## P63/mmc LiO(10-10) on P42/nmc ZrO2(101)
r2SCAN+rVV10 with HSE06 band edges results
valence offset (film less substrate): 1.70 eV
conduction offset (film less substrate): 0.371 eV

## GaS/HfNI bilayer
r2SCAN+rVV10 with HSE06 band edges results
remark: this method failed a lab check: barrier for holes
hole barrier from the lower sheet into the upper: 1.60 eV

## Sn (101) [I41/amd]/NbB2 (10-11) [P6/mmm], coincidence cell 2
r2SCAN+rVV10 results
work of separation: 1.67 J/m²
shortest distance across: 2.40 Å
contact potential: -0.273 eV

## Mn2Au (001) [I4/mmm]/PtIn2 (111) [Fm-3m]
r2SCAN+rVV10 results
work of separation: 2.49 J/m²
shortest distance across: 2.63 Å
contact potential: -0.370 eV

## RuSi (100) [P213]/MgAl2Se4 (0001) [R-3m]
r2SCAN+rVV10 results
work of separation: 0.669 J/m²
shortest distance across: 2.52 Å
interface dipole: 0.632 eV

## SrBiO3 (011) [P21/c]/CaSnF6 (01-12) [R-3]
r2SCAN+rVV10 results
work of separation: 0.625 J/m²
shortest distance across: 2.22 Å
interface dipole: -0.622 eV

## CuSe2 (010) [Pnnm]/Ru (10-11) [P63/mmc]
r2SCAN+rVV10 results
work of separation: 3.24 J/m²
shortest distance across: 2.39 Å
contact potential: 0.246 eV

## NiO (100) [Fm-3m]/MgAl2O4 (100) [Fd-3m]
r2SCAN+rVV10 results
work of separation: 0.435 J/m²
shortest distance across: 1.86 Å
interface dipole: -0.492 eV

## CaPt4Ga2 in I4/mmm
r2SCAN results
bulk modulus: 159 GPa

## P-3m1 ZrSe2(0001) on Cmce KO(110)
r2SCAN+rVV10 results
work of separation: 0.479 J/m²
shortest distance across: 3.13 Å
interface dipole: 2.73 eV

## Fm-3m NdS(100) on Fm-3m Cu(100)
r2SCAN+rVV10 results
work of separation: 1.54 J/m²
shortest distance across: 2.71 Å
contact potential: -2.21 eV

## HfO2 (100) [P42/nmc]/SrZrO3 (110) [Pm-3m]
r2SCAN+rVV10 results
work of separation: 2.19 J/m²
shortest distance across: 1.97 Å
interface dipole: -0.577 eV

## Ta2Se (001) [P4/nmm]/W (100) [Im-3m], coincidence cell 3
r2SCAN+rVV10 results
work of separation: 1.95 J/m²
shortest distance across: 2.44 Å
contact potential: -0.706 eV

## MoTe2 (001) [P21/m]/InSe (0001) [R3m]
r2SCAN+rVV10 results
shortest distance across: 3.82 Å
interface dipole: -0.0917 eV

## Bi2Ir2O7 (110) [Fd-3m] contact to InGaAs2 (100) [P-4m2] [zincblende (110)]
r2SCAN+rVV10 with HSE06 band edges results
remark: this method failed a lab check: a barrier's change between two metals on one substrate
electron barrier: 0.206 eV
hole barrier: 0.353 eV

## CuAlTe2 (110) [I-42d]/GeSb2Te4 (0001) [R-3m]
r2SCAN+rVV10 results
work of separation: 0.179 J/m²
shortest distance across: 2.93 Å
interface dipole: 0.482 eV